Simulation summary

L12 YTl<sub>3</sub>, geometry optimized at the r²SCAN level by hybrid DFT (HSE06) -> resistivity–mean free path product, constant-λ approximation 11.5 ×10⁻¹⁶ Ω m²
Ti(NH<sub>2</sub>)Cl<sub>2</sub>(ad) → Ti(HCl)(NH)Cl(ad) on TiN(100) (N/Ti-terminated) by rev-vdW-DF2 (remark: this method missed its lab check) -> forward activation barrier from the adsorbed reactant 2.59 eV
one magnesium atom incorporated on the silicon sublattice in the outermost plane of the silicon-terminated (011) face of PtSi, c > a > b cell setting by RPBE on rescaled rev-vdW-DF2 geometries (remark: the same calculation in rev-vdW-DF2 missed its lab check on pure metals) -> reaction energy ΔE for host + Mg(s) → Mg-substituted host + Si(s) -0.67 eV, E<sub>segr</sub> from a like site at 5.1 Å depth to this site (negative if exothermic) -0.25 eV
one In atom on free-standing monolayer 1T-HfS2 with one S vacancy in the upper face, where it lands from above by r2SCAN+rVV10 (remark: this method missed its lab check) -> z − z<sub>mid</sub>, with z<sub>mid</sub> the mid-plane of the sheet 2.81 Å
underdense amorphous InGaZnO<sub>4</sub> of density 5.53 g/cm³, O atom (bonded to 1 In, 1 Ga and 2 Zn; 3.14 Å from the defect) at an O vacancy holding one H (charge -1; as H on metal; the missing O was bonded to 2 In and 1 Zn; nearest metals Zn at 1.7 Å, In at 1.7 Å, In at 2.3 Å, Zn at 3.2 Å and In at 3.3 Å) by LAK on r2SCAN geometries (remark: such values missed their lab check; a learned potential made the glass; metals trap two of the electrons, and in HSE06 such forms are almost never as stable as charge +1; the sign means little, as η is near 1) -> electric quadrupole coupling constant C_Q of the O-17 nucleus 3.91 MHz
H<sub>2</sub>O adsorbate on an InP(100)-(2×2) slab ending in P dimers that each hold one H atom, molecular adsorption, coverage 0.72 nm⁻² by r2SCAN+rVV10 -> adsorbate charge state from Bader charge analysis (net charge, electron gain negative) -0.02 e, vacuum-level change caused by the adsorbate -0.32 eV
gas-phase electron–SO(OH) collision process yielding the S(OH)⁺ fragment ion, a neutral O atom and 2 free electrons by r2SCAN-D4//ωB97X-D3(BJ) (remark: not checked against measurements) -> minimum energy thermochemically required for the reaction at 0 K 14.46 eV
bare Ru(0001) versus amorphous SiO2 with 4.1 OH per nm², initial uptake of pentakis(dimethylamido)tantalum after the inhibitor bis(dimethylamino)dimethylsilane (100 Pa; a full layer wherever it stays), precursor at 10 Pa by transition-state theory on rev-vdW-DF2//r2SCAN+rVV10 (no better than guessing on published processes) (remark: this method missed its lab check on sticking probabilities; first steps on ideal surfaces, not a film's selectivity; one patch of a glass that a learned potential made; the slab has a lower form; this approach missed its lab check on selectivity; uptake on Ru(0001) may be too high; uptake on SiO2 may be too high) -> log10 of the relative uptake rate on Ru(0001) versus SiO<sub>2</sub> at 150 °C -3.5, log10 of the relative uptake rate on Ru(0001) versus SiO<sub>2</sub> at 250 °C -2.9